DFT results

Compound	Space group	System	Method	Remark	Lowest eigenvalue of the saddle-point elastic dipole tensor relative to the orientation-averaged ground state (positive for lattice expansion) [eV]	Second-largest eigenvalue of the migration dipole tensor P_sad − ⟨Pgs⟩, ground state averaged over its orientations, positive sign for dilation [eV]	Largest principal value of the saddle-point elastic dipole tensor relative to the orientationally averaged ground-state dipole tensor (positive for lattice expansion) [eV]
hafnium oxide	Pca2_1	Co_i migration, path: the lowest for long-range travel along one line, charge +3	r²SCAN	a change of spin could lower the barrier; the supercell may bias an open shell's anisotropy; not checked against measurements	-11.6	-5.3	11.6
4H-silicon carbide	-	vacancy-mediated tellurium diffusion on the silicon sublattice, path: the lowest for long-range travel within one plane, charge -2	r²SCAN	not checked against measurements	-2.8	4.4	21.4